First-principles data

When a Si atom (in ClH2Si; bonded to 2 H and Cl, and to Si of the surface) of reacted SiH2Cl2 (split into ClH2Si (on Si) and Cl (on Si)) on bare 2×2 adatom–rest-atom reconstructed (111) face of Si (areal coverage of 0.65 per square nanometer) is calculated with r²SCAN+rVV10 (remark: the real surface's full reconstruction is left out; other products may be lower), the Si–H bond length is 1.48 Å, the Si–Cl bond length is 2.07 Å, the adsorbate–surface Si–Si bond length is 2.35 Å and the vertical distance above the highest heavy atom of the adsorbate-free surface is 1.2 Å.